Computed values

[ωB97X] ZrSnPtS₆ (P3m1), -0.5% equibiaxial strain in (0001): calculated smallest direct gap = 6.590 eV
[PET-OMAD-S+D3(BJ) (machine-learned potential)] ordered Mg₀.₂₅Cd₀.₇₅Se₀.₂₅Te₀.₇₅ (Cm) (remark: without LO-TO splitting): highest zone-center phonon frequency = 284 cm-1
[v2-sregTM] Co₃Mn₂Pd₂Ni (P4̄m2): density of states within about 0.2 eV of the Fermi level = 0.819 states/eV per atom, spin polarisation near the Fermi level = -55.98 %, largest spin moment on one atom = 3.642 μB
[r2SCAN] Re6CoNi (P-6m2): density = 18.66 g/cm³, mean distance to the nearest neighbour = 2.609 Å, lattice constant a = 2.724 Å, lattice constant c = 17.11 Å, mean distance from the Re site to its 12 nearest neighbours = 2.702 Å
[TASK] Rb₂LiAuH₆ (I4/mmm): hole mass (harmonic mean over directions) = 0.969 m_e
[GAM] Ta₅Mn₄Ni (P4/mmm), +2% equibiaxial strain in (001): density of states within about 0.2 eV of the Fermi level = 0.644 states/eV per atom, energy relative to the unstrained cell = 13.58 meV/atom, mean in-plane stress, positive in tension = 7.698 GPa
[HSE06] Ca2LiGa3Al4 (P-4m2): density of states within about 0.2 eV of the Fermi level = 0.181 states/eV per atom
[HSE06] ZnFeCr₃AlSe₈ (R3m) (remark: not the ground state): largest spin moment on one atom = 3.503 μB